DFT results

r²SCAN predicts that SrTiIr2Al [I-4m2] has a Vzz(Ir) of -20.9 ×10²¹ V/m², an Ir-site field-gradient asymmetry parameter of 0.90, an absolute value of eQV_zz/h at the iridium nucleus of 412 MHz and a highest zero-field quadrupole resonance frequency of the Ir nuclei of 233 MHz.
r²SCAN with spin–orbit coupling gives HfTi2Fe9 [R-3m] an orbital magnetic moment of hafnium with spins along c of -0.031 μB, an orbital magnetic moment of hafnium with spins along the a axis of -0.035 μB and an orbital magnetic moment of titanium with spins along the a axis of -0.024 μB.
HSE06 with spin–orbit coupling predicts that MoCr2Si6 [C222] has an undoped electrical conductivity over relaxation time at 600 K of 0.00019 ×10¹⁸ per Ω m s and an undoped electrical conductivity over relaxation time at 900 K of 0.013 ×10¹⁸ per Ω m s.
r²SCAN+rVV10 shifted to the HSE06 gap predicts that CrV2S6 [P2/c] has a photon energy hν at the 10 per micron onset of direct absorption of 1.01 eV.